* cubic SrTiO3 (Pm-3m) with Ce at 6.25% of the Ti positions and a dopant density of 1.0 × 10²¹ /cm³, without spin-orbit coupling, periodic arrangement of neutral dopant atoms, undoped bulk r2SCAN cell dimensions: HSE06 on r²SCAN geometries (remark: not checked against measurements; forms that distort the whole host were lower) mean energy of the Ce f level in the conduction band (above the valence band edge) 5.09 eV, bottom of the Ce f level in the conduction band (above the valence band edge) 4.58 eV, top of the Ce f level in the conduction band (above the valence band edge) 5.71 eV, filling of the Ce f level in the conduction band 0.0 %, share on Ce of the Ce f level in the conduction band 67 %
* anatase TiO2 (I41/amd) containing 9.1×10²⁰ cm⁻³ substitutional Ce on Ti sites (3.12% site fraction), without spin-orbit coupling, periodic arrangement of neutral dopant atoms, undoped bulk r2SCAN cell dimensions: DFT-r2SCAN (remark: not checked against measurements) mean energy of the Ce f level in the conduction band (above the valence band edge) 3.09 eV, bottom of the Ce f level in the conduction band (above the valence band edge) 2.78 eV, top of the Ce f level in the conduction band (above the valence band edge) 3.34 eV, filling of the Ce f level in the conduction band 0.0 %, share on Ce of the Ce f level in the conduction band 74 %